reactant complex of the gas-phase ligand exchange MoH2(EtCp)2 + AlCl3 → MoH(EtCp)2Cl + AlHCl2, singlet
functional: ωB97M-V//ωB97X-D3(BJ)
remark: not checked against measurements
enthalpy minus the summed enthalpies of the isolated reactants, all at 298 K: -149.5 kJ/mol

the reactant complex of the gas-phase abstraction Ni(EtCp)2 + CH3 → Ni(cyclo[C(CHCH3)CHCHCHCH])(EtCp) + CH4, doublet
functional: ωB97M-V//ωB97X-D3(BJ)
remark: not checked against measurements
enthalpy minus the summed enthalpies of the isolated reactants, all at 298 K: -11.7 kJ/mol

gas-phase TaH2(CH3O)3···AlH3 adduct formed prior to ligand exchange to TaH3(CH3O)2 and AlH2(CH3O), singlet
functional: PW6B95-D3(BJ)//ωB97X-D3(BJ)
remark: not checked against measurements
enthalpy minus the summed enthalpies of the isolated reactants, all at 298 K: -156.8 kJ/mol

reactant complex of the gas-phase addition Mo((CH3)3CN)2Cl2 + N2H4 → Mo((CH3)3CNH)((CH3)3CN)(NH2NH)Cl2, singlet
functional: ωB97M-V//ωB97X-D3(BJ)
remark: not checked against measurements
enthalpy minus the summed enthalpies of the isolated reactants, all at 298 K: -78.9 kJ/mol

the product complex of the gas-phase abstraction VCl4 + SiCl3 → VCl3 + SiCl4, triplet
functional: r2SCAN-D4//ωB97X-D3(BJ)
remark: not checked against measurements
enthalpy minus the summed enthalpies of the isolated reactants, all at 298 K: -164.8 kJ/mol

product complex of the gas-phase protolysis Al(CH3CH(CH3)O)(CH3)2 + CH3OH → Al(CH3O)(CH3)2 + CH3CH(CH3)OH, singlet
functional: r2SCAN-D4//ωB97X-D3(BJ)
remark: not checked against measurements
enthalpy minus the summed enthalpies of the isolated reactants, all at 298 K: -90.2 kJ/mol

product-side complex on the gas-phase ligand-exchange pathway from BH2CH3 + SiH4 to BH3 + SiH3CH3, singlet
functional: PW6B95-D3(BJ)//ωB97X-D3(BJ)
remark: not checked against measurements
enthalpy minus the summed enthalpies of the isolated reactants, all at 298 K: -42.5 kJ/mol

gas-phase WH2Cl4···BH3 adduct formed prior to ligand exchange to WH3Cl3 and BH2Cl, singlet
functional: r2SCAN-D4//ωB97X-D3(BJ)
remark: not checked against measurements
enthalpy minus the summed enthalpies of the isolated reactants, all at 298 K: -100.3 kJ/mol